{"formula": "YC12", "sg": "Fm-3m", "xc": "OFR2", "V/N [Å3/atom]": 7.3}
{"formula": "ZrIr₇", "sg": "Fm3̄m, cubic", "case": "+1% uniaxial strain along [110]", "xc": "r²SCAN", "density of states within about 0.2 eV of the Fermi energy [states/eV per atom]": 0.706, "strain energy per atom [meV/atom]": 2.304, "applied uniaxial stress (σ > 0 for tension) [GPa]": 4.931}
{"formula": "Ta₆CrOsRu₄", "sg": "Immm, orthorhombic", "case": "at 6 GPa", "xc": "GGA-PBEsol", "computed VBM–CBM gap [eV]": 0.00}
{"formula": "NaLiZrF₆", "sg": "P312, trigonal", "xc": "PET-OMat-S (machine-learned potential)", "VRH shear modulus G [GPa]": 25.17, "E_Hill [GPa]": 64.47, "C11 [GPa]": 75.63, "C12 [GPa]": 31.03, "C13 [GPa]": 34.92, "C33 [GPa]": 89.73}
{"formula": "PoSe2", "sg": "R-3m", "xc": "TASK", "conduction-band effective mass [m0]": 0.14}
{"formula": "ordered MnP₀.₂₅As₀.₇₅", "sg": "Pm, monoclinic", "case": "+3.6% uniaxial strain along [001]", "xc": "r²SCAN", "density of states within about 0.2 eV of the Fermi energy [states/eV per atom]": 0.579, "spin polarization near the Fermi level [%]": -11.86, "maximum spin magnetic moment on a single atom [μB]": 2.437}
{"formula": "Nb₅Pb", "sg": "Cmmm, orthorhombic", "xc": "PET-MAD-S 1.6 (machine-learned potential)", "V/N [Å3/atom]": 19.0}
{"formula": "Sc₅RhPd₄", "sg": "P4/mmm, tetragonal", "case": "+1% biaxial strain in the (100) plane", "xc": "r2SCAN-L", "computed VBM–CBM gap [eV]": 0.00}